Relaxed structures from a DFT study of SiCl adsorbed on Si-terminated Mo3Si(110) precovered with 14.8 F per nm²

They can include metastable forms and reference structures, such as a clean host or a free molecule. Learned potentials proposed many of the starting structures, and made any amorphous part.

A slab (ClF20Mo48Si25), relaxed in rev-vdW-DF2 with the first 32 atoms held:
94
Lattice="11.9807 0 0 -3.9936 11.2955 0 0 0 22.5" pbc="T T F"
Si 5.99 0 6
Si 9.984 1.412 6
Si 1.997 2.824 6
Si 5.99 4.236 6
Si -1.997 5.648 6
Si 1.997 7.06 6
Si 5.99 8.472 6
Si -1.997 9.884 6
Mo 0.499 0.706 6.865
Mo 3.494 0.706 6.865
Mo -0.499 3.53 6.865
Mo 8.486 3.53 6.865
Mo 4.493 6.354 6.865
Mo 7.488 6.354 6.865
Mo 0.499 9.178 6.865
Mo 3.494 9.178 6.865
Mo 7.987 0.706 7.729
Mo 5.99 2.118 7.729
Mo 3.994 3.53 7.729
Mo 1.997 4.942 7.729
Mo 0 6.354 7.729
Mo -1.997 7.766 7.729
Mo 7.987 9.178 7.729
Mo 5.99 10.589 7.729
Mo 1.498 2.118 8.594
Mo 10.483 2.118 8.594
Mo 6.489 4.942 8.594
Mo 9.485 4.942 8.594
Mo 2.496 7.766 8.594
Mo 5.491 7.766 8.594
Mo -1.498 10.589 8.594
Mo 1.498 10.589 8.594
Si 4 1.417 9.433
Si 7.963 2.801 9.4
Si 0.009 4.254 9.427
Si 3.989 5.628 9.411
Si 7.966 7.073 9.45
Si -0.025 8.454 9.41
Si 4.028 9.904 9.396
Si 7.981 11.277 9.416
Mo -2.507 9.093 10.317
Mo 9.399 0.638 10.421
Mo 6.521 0.792 10.407
Mo 5.428 3.487 10.406
Mo 2.516 3.576 10.388
Mo 1.469 6.3 10.36
Mo -1.449 6.375 10.395
Mo 6.58 9.242 10.418
Mo -0.056 2.129 11.039
Mo 7.991 4.955 11.043
Mo 3.986 7.776 11.007
Mo 2.034 9.169 10.996
Mo 1.977 0.732 11.126
Mo 9.961 3.497 11.056
Mo 0.053 10.601 11.142
Mo 5.973 6.311 11.195
Mo 4.37 1.955 12.004
Mo 7.564 2.362 11.978
Mo 0.427 4.845 12.006
Mo 3.449 5.174 11.955
Mo 4.27 10.349 11.976
Mo 7.631 10.802 11.997
Mo -0.32 7.927 12.052
Mo 8.586 7.621 12.16
Si 6.052 8.334 12.735
Si -1.95 9.965 12.743
Si 10.149 1.762 13.112
Si 9.543 5.311 13.051
Si 1.685 1.955 13.328
Si 1.377 10.844 13.287
Si 5.976 5.068 13.387
F 1.987 5.761 13.618
F 1.085 3.481 13.671
F 6.504 3.484 13.679
F 3.028 10.777 13.705
F 10.572 0.209 13.782
F 8.548 1.619 13.778
F -0.87 5.15 13.789
F 5.123 9.302 13.776
F 5.326 1.143 13.869
F 3.221 2.382 13.884
F 4.369 4.719 13.887
Si 1.356 7.379 13.85
Si -1.759 7.706 13.995
F 2.821 8.056 14.004
F 7.16 8.055 13.977
F 10.697 2.576 14.382
F 8.823 4.738 14.386
F -1.834 10.22 14.375
F 1.122 1.23 14.633
F 0.865 10.092 14.618
F 6.401 5.733 14.773
F 0.965 7.167 15.39
Cl -2.076 7.544 15.983

A slab (ClF20Mo48Si25), relaxed in rev-vdW-DF2 with the first 32 atoms held:
94
Lattice="11.9807 0 0 -3.9936 11.2955 0 0 0 22.5" pbc="T T F"
Si 5.99 0 6
Si 9.984 1.412 6
Si 1.997 2.824 6
Si 5.99 4.236 6
Si -1.997 5.648 6
Si 1.997 7.06 6
Si 5.99 8.472 6
Si -1.997 9.884 6
Mo 0.499 0.706 6.865
Mo 3.494 0.706 6.865
Mo -0.499 3.53 6.865
Mo 8.486 3.53 6.865
Mo 4.493 6.354 6.865
Mo 7.488 6.354 6.865
Mo 0.499 9.178 6.865
Mo 3.494 9.178 6.865
Mo 7.987 0.706 7.729
Mo 5.99 2.118 7.729
Mo 3.994 3.53 7.729
Mo 1.997 4.942 7.729
Mo 0 6.354 7.729
Mo -1.997 7.766 7.729
Mo 7.987 9.178 7.729
Mo 5.99 10.589 7.729
Mo 1.498 2.118 8.594
Mo 10.483 2.118 8.594
Mo 6.489 4.942 8.594
Mo 9.485 4.942 8.594
Mo 2.496 7.766 8.594
Mo 5.491 7.766 8.594
Mo -1.498 10.589 8.594
Mo 1.498 10.589 8.594
Si 4.007 1.427 9.413
Si 7.981 2.794 9.415
Si 0.008 4.256 9.416
Si 3.98 5.63 9.41
Si 7.974 7.075 9.432
Si 0.002 8.468 9.422
Si 3.996 9.904 9.413
Si 7.978 11.275 9.435
Mo -2.524 9.111 10.327
Mo 9.444 0.634 10.402
Mo 6.538 0.764 10.397
Mo 5.454 3.468 10.393
Mo 2.54 3.59 10.4
Mo 1.461 6.29 10.388
Mo -1.463 6.407 10.354
Mo 6.544 9.225 10.385
Mo 0.01 2.142 11.038
Mo 8.013 4.931 11.047
Mo 4.027 7.763 11.031
Mo 1.975 0.728 11.103
Mo 9.988 3.513 11.108
Mo 6.003 6.29 11.14
Mo 2.006 9.147 11.123
Mo 0.024 10.607 11.094
Mo 4.391 1.926 11.969
Mo 7.578 2.349 11.987
Mo 0.388 4.8 11.984
Mo 3.55 5.174 11.974
Mo -0.468 7.924 11.966
Mo 4.397 10.388 11.975
Mo 8.421 7.657 12.114
Mo 7.668 10.682 12.062
Si -1.882 10.018 12.776
Si 5.88 8.203 12.918
Si 9.747 5.608 12.956
Si 1.65 10.896 13.176
Si 1.741 2.155 13.252
Si 10.209 2.187 13.302
Si 2.091 7.82 13.288
Si 6.139 5.091 13.42
F 6.626 3.487 13.647
F 2.344 6.159 13.613
F 10.729 0.635 13.709
F 5.506 1.25 13.705
F 1.302 3.73 13.723
F -0.639 5.574 13.713
F 5.44 9.761 13.724
F 3.269 10.975 13.736
F 3.32 2.431 13.829
F 8.641 1.91 13.89
F 4.538 4.776 13.912
F 0.522 7.766 13.947
Si 8.14 9.018 14.036
F 9.123 5.01 14.327
F 5.302 7.493 14.269
F -1.541 10.148 14.383
F 1.202 1.377 14.543
F 1.025 10.315 14.53
F 10.814 2.932 14.58
F 2.867 8.362 14.574
F 6.733 5.605 14.802
Cl 7.852 9.332 16.014

A slab (ClF20Mo48Si25), relaxed in rev-vdW-DF2 with the first 32 atoms held:
94
Lattice="11.9807 0 0 -3.9936 11.2955 0 0 0 22.5" pbc="T T F"
Si 5.99 0 6
Si 9.984 1.412 6
Si 1.997 2.824 6
Si 5.99 4.236 6
Si -1.997 5.648 6
Si 1.997 7.06 6
Si 5.99 8.472 6
Si -1.997 9.884 6
Mo 0.499 0.706 6.865
Mo 3.494 0.706 6.865
Mo -0.499 3.53 6.865
Mo 8.486 3.53 6.865
Mo 4.493 6.354 6.865
Mo 7.488 6.354 6.865
Mo 0.499 9.178 6.865
Mo 3.494 9.178 6.865
Mo 7.987 0.706 7.729
Mo 5.99 2.118 7.729
Mo 3.994 3.53 7.729
Mo 1.997 4.942 7.729
Mo 0 6.354 7.729
Mo -1.997 7.766 7.729
Mo 7.987 9.178 7.729
Mo 5.99 10.589 7.729
Mo 1.498 2.118 8.594
Mo 10.483 2.118 8.594
Mo 6.489 4.942 8.594
Mo 9.485 4.942 8.594
Mo 2.496 7.766 8.594
Mo 5.491 7.766 8.594
Mo -1.498 10.589 8.594
Mo 1.498 10.589 8.594
Si 3.994 1.424 9.42
Si 7.987 2.801 9.41
Si -0.016 4.273 9.425
Si 3.979 5.635 9.404
Si 7.987 7.059 9.436
Si 0.007 8.455 9.417
Si 4.004 9.892 9.424
Si 7.971 11.272 9.424
Mo -2.56 9.125 10.327
Mo 9.425 0.636 10.408
Mo 6.513 0.76 10.383
Mo 5.441 3.476 10.363
Mo 2.54 3.58 10.379
Mo 1.471 6.284 10.378
Mo -1.484 6.425 10.393
Mo 6.531 9.218 10.407
Mo 0.003 2.154 11.007
Mo -0.022 10.595 11.031
Mo 1.97 0.728 11.131
Mo 7.953 4.902 11.085
Mo 6.001 6.307 11.102
Mo 4.008 7.759 11.07
Mo 9.982 3.485 11.156
Mo 2.008 9.197 11.157
Mo 4.414 1.961 11.984
Mo 7.511 2.338 11.961
Mo 0.472 4.762 12.017
Mo 3.57 5.145 11.96
Mo -0.408 7.974 11.955
Mo 4.416 10.378 12.001
Mo 7.627 10.757 12.055
Mo 8.355 7.764 12.157
Si 9.948 5.585 12.726
Si -1.884 9.951 12.784
Si 5.854 8.001 13.035
Si 2.129 7.491 13.108
Si 6.159 4.717 13.191
Si 1.765 1.95 13.341
Si 1.758 10.488 13.347
Si 10.028 2.275 13.353
F 6.045 2.979 13.516
F 2.123 5.772 13.544
F 5.092 0.7 13.687
F 10.517 0.688 13.666
F 1.145 3.474 13.709
F -0.738 5.321 13.811
F 5.301 9.507 13.785
F 3.309 10.989 13.826
F 8.445 2.011 13.93
F 3.291 2.389 13.903
F 4.575 4.822 13.87
F 9.059 6.324 13.934
F 0.563 7.554 13.859
Si 7.998 9.28 13.992
F -1.411 10.206 14.341
F 2.993 7.881 14.407
F 6.99 4.96 14.535
F 5.629 7.239 14.452
F 1.18 1.205 14.632
F 10.604 2.931 14.693
F 1.286 9.845 14.73
Cl 7.895 9.281 16.012

A slab (ClF20Mo48Si25), relaxed in rev-vdW-DF2 with the first 32 atoms held:
94
Lattice="11.9807 0 0 -3.9936 11.2955 0 0 0 22.5" pbc="T T F"
Si 5.99 0 6
Si 9.984 1.412 6
Si 1.997 2.824 6
Si 5.99 4.236 6
Si -1.997 5.648 6
Si 1.997 7.06 6
Si 5.99 8.472 6
Si -1.997 9.884 6
Mo 0.499 0.706 6.865
Mo 3.494 0.706 6.865
Mo -0.499 3.53 6.865
Mo 8.486 3.53 6.865
Mo 4.493 6.354 6.865
Mo 7.488 6.354 6.865
Mo 0.499 9.178 6.865
Mo 3.494 9.178 6.865
Mo 7.987 0.706 7.729
Mo 5.99 2.118 7.729
Mo 3.994 3.53 7.729
Mo 1.997 4.942 7.729
Mo 0 6.354 7.729
Mo -1.997 7.766 7.729
Mo 7.987 9.178 7.729
Mo 5.99 10.589 7.729
Mo 1.498 2.118 8.594
Mo 10.483 2.118 8.594
Mo 6.489 4.942 8.594
Mo 9.485 4.942 8.594
Mo 2.496 7.766 8.594
Mo 5.491 7.766 8.594
Mo -1.498 10.589 8.594
Mo 1.498 10.589 8.594
Si 3.998 1.444 9.432
Si 0.011 4.265 9.418
Si 3.954 5.638 9.416
Si 8.027 7.07 9.401
Si 0.004 8.441 9.415
Si 4.004 9.873 9.412
Si 7.955 11.287 9.397
Si 8.002 2.792 9.452
Mo 6.481 0.725 10.347
Mo 9.403 0.638 10.365
Mo 5.486 3.49 10.379
Mo 2.55 3.561 10.401
Mo 1.461 6.262 10.422
Mo -2.569 9.117 10.424
Mo 6.517 9.24 10.39
Mo -1.439 6.476 10.452
Mo 5.998 6.346 10.984
Mo 2.011 0.619 11.06
Mo 0.049 2.088 11.121
Mo 10.057 3.595 11.108
Mo 7.949 4.944 11.077
Mo 2.02 9.233 11.097
Mo -0.025 10.568 11.057
Mo 4.039 7.769 11.163
Mo 4.404 2.019 11.988
Mo 0.359 4.715 12.023
Mo 3.747 4.979 11.99
Mo 8.154 7.598 11.987
Mo 4.334 10.433 11.983
Mo 7.667 10.715 11.974
Mo 7.423 2.357 12.054
Mo -0.303 8.099 12.053
Si 10.002 1.508 12.62
Si 9.907 5.757 12.736
Si 2.135 7.091 12.698
Si -1.812 10.31 13.168
Si 1.812 10.765 13.204
Si 1.212 2.292 13.331
Si 8.922 3.643 13.443
Si 5.184 8.035 13.37
F 7.279 0.328 13.62
F 2.851 2.267 13.67
F 6.845 8.096 13.701
F 4.952 0.815 13.773
F 4.592 4.047 13.792
F -0.742 5.642 13.798
F 2.732 5.91 13.784
F 0.986 7.555 13.85
F -1.383 8.757 13.788
F -3.434 10.087 13.834
F 1.073 3.889 13.917
F 9.052 6.745 13.851
F 4.958 9.625 13.948
Si 6.257 3.603 13.963
F 10.058 0.894 14.135
F 6.701 5.105 14.383
F -1.268 11.056 14.479
F 0.651 1.561 14.637
F 1.729 9.918 14.562
F 4.753 7.257 14.699
F 6.131 2.828 15.355
Cl 9.503 3.755 15.422

A slab (ClF20Mo48Si25), relaxed in rev-vdW-DF2 with the first 32 atoms held:
94
Lattice="11.9807 0 0 -3.9936 11.2955 0 0 0 22.5" pbc="T T F"
Si 5.99 0 6
Si 9.984 1.412 6
Si 1.997 2.824 6
Si 5.99 4.236 6
Si -1.997 5.648 6
Si 1.997 7.06 6
Si 5.99 8.472 6
Si -1.997 9.884 6
Mo 0.499 0.706 6.865
Mo 3.494 0.706 6.865
Mo -0.499 3.53 6.865
Mo 8.486 3.53 6.865
Mo 4.493 6.354 6.865
Mo 7.488 6.354 6.865
Mo 0.499 9.178 6.865
Mo 3.494 9.178 6.865
Mo 7.987 0.706 7.729
Mo 5.99 2.118 7.729
Mo 3.994 3.53 7.729
Mo 1.997 4.942 7.729
Mo 0 6.354 7.729
Mo -1.997 7.766 7.729
Mo 7.987 9.178 7.729
Mo 5.99 10.589 7.729
Mo 1.498 2.118 8.594
Mo 10.483 2.118 8.594
Mo 6.489 4.942 8.594
Mo 9.485 4.942 8.594
Mo 2.496 7.766 8.594
Mo 5.491 7.766 8.594
Mo -1.498 10.589 8.594
Mo 1.498 10.589 8.594
Si 3.999 1.431 9.428
Si 7.973 2.821 9.434
Si 0.04 4.234 9.421
Si 3.984 5.638 9.414
Si 7.993 7.076 9.407
Si -0.007 8.466 9.425
Si 3.998 9.901 9.399
Si 7.959 11.289 9.41
Mo 6.512 0.773 10.331
Mo 9.432 0.665 10.386
Mo 5.474 3.475 10.402
Mo 2.577 3.637 10.438
Mo 1.449 6.31 10.399
Mo -1.466 6.427 10.377
Mo -2.536 9.125 10.385
Mo 6.542 9.231 10.37
Mo 1.955 0.692 11.01
Mo 9.982 3.558 11.047
Mo -0.039 2.099 11.145
Mo 8.047 4.952 11.12
Mo 6 6.346 11.079
Mo 4.022 7.77 11.094
Mo 1.995 9.171 11.076
Mo -0.034 10.594 11.151
Mo 4.36 10.44 11.941
Mo 0.254 4.842 11.977
Mo 3.726 5.179 12.039
Mo 8.304 7.641 11.973
Mo -0.378 7.914 11.987
Mo 7.607 10.7 11.99
Mo 4.44 1.899 12.069
Mo 7.47 2.216 12.137
Si 1.834 2.824 12.687
Si 1.986 11.152 12.777
Si 6.292 4.492 13
Si 5.608 8.24 13.113
Si 9.424 5.299 13.26
Si 2.445 7.682 13.269
Si 10.709 1.86 13.353
Si -1.235 10.37 13.366
F -0.907 5.736 13.6
F 7.235 8.782 13.568
F 9.083 1.951 13.747
F -2.85 10.657 13.71
F 1.259 4.017 13.791
F 4.65 4.471 13.808
F 2.756 6.09 13.777
F 0.837 7.532 13.796
F -1.34 8.746 13.838
F 10.802 0.245 13.864
F 2.842 2.185 13.859
F 8.922 6.792 13.916
F 5.04 9.719 13.862
Si 5.972 2.078 14.008
F 6.862 5.07 14.409
F 5.429 7.324 14.416
F 1.985 10.778 14.381
F 9.322 4.393 14.573
F 2.961 8.393 14.603
F -0.647 2.505 14.678
F -0.631 10.969 14.717
Cl 5.825 2.176 16.023

A slab (F20Mo48Si24), relaxed in rev-vdW-DF2 with the first 32 atoms held:
92
Lattice="11.9807 0 0 -3.9936 11.2955 0 0 0 22.5" pbc="T T F"
Si 5.99 0 6
Si 9.984 1.412 6
Si 1.997 2.824 6
Si 5.99 4.236 6
Si -1.997 5.648 6
Si 1.997 7.06 6
Si 5.99 8.472 6
Si -1.997 9.884 6
Mo 0.499 0.706 6.865
Mo 3.494 0.706 6.865
Mo -0.499 3.53 6.865
Mo 8.486 3.53 6.865
Mo 4.493 6.354 6.865
Mo 7.488 6.354 6.865
Mo 0.499 9.178 6.865
Mo 3.494 9.178 6.865
Mo 7.987 0.706 7.729
Mo 5.99 2.118 7.729
Mo 3.994 3.53 7.729
Mo 1.997 4.942 7.729
Mo 0 6.354 7.729
Mo -1.997 7.766 7.729
Mo 7.987 9.178 7.729
Mo 5.99 10.589 7.729
Mo 1.498 2.118 8.594
Mo 10.483 2.118 8.594
Mo 6.489 4.942 8.594
Mo 9.485 4.942 8.594
Mo 2.496 7.766 8.594
Mo 5.491 7.766 8.594
Mo -1.498 10.589 8.594
Mo 1.498 10.589 8.594
Si 4 1.41 9.44
Si 7.965 2.802 9.404
Si 0.026 4.245 9.424
Si 3.992 5.625 9.413
Si -0.009 8.457 9.422
Si 4.019 9.905 9.401
Si 7.965 11.293 9.416
Si 7.957 7.068 9.46
Mo -2.518 9.132 10.261
Mo 9.391 0.645 10.427
Mo 6.521 0.788 10.412
Mo 5.433 3.476 10.405
Mo 2.524 3.57 10.396
Mo 1.473 6.291 10.376
Mo -1.45 6.363 10.358
Mo 6.554 9.257 10.414
Mo -0.05 2.127 11.042
Mo 3.979 7.778 11.009
Mo 2.017 9.168 11.006
Mo 1.976 0.711 11.132
Mo 9.97 3.523 11.067
Mo 7.994 4.937 11.055
Mo 5.973 6.309 11.195
Mo 0.039 10.588 11.161
Mo 4.375 1.944 12.006
Mo 7.569 2.375 11.983
Mo 0.416 4.799 12.007
Mo 3.458 5.179 11.959
Mo 8.64 7.718 12.023
Mo -0.436 7.862 11.995
Mo 4.286 10.345 11.982
Mo 7.646 10.787 11.997
Si 6.112 8.303 12.74
Si -1.986 9.858 12.812
Si 9.812 5.606 12.944
Si 10.169 1.807 13.132
Si 1.716 1.915 13.338
Si 1.431 10.882 13.283
Si 6.002 5.116 13.418
F 1.151 3.46 13.67
F 6.651 3.587 13.719
F 2.03 5.788 13.656
F 3.08 10.766 13.724
F 10.571 0.245 13.776
F 5.46 1.215 13.811
F 8.565 1.663 13.783
F -0.724 5.261 13.836
Si 1.297 7.359 13.831
F 5.171 9.23 13.787
F 3.255 2.297 13.916
F 4.407 4.651 13.861
F 7.302 8.056 13.918
F 2.712 8.115 14.048
F 8.9 5.243 14.244
F 10.708 2.635 14.396
F -1.802 10.048 14.411
F 1.125 1.181 14.625
F 0.869 10.208 14.623
F 6.324 5.821 14.81
F 0.734 7.203 15.316
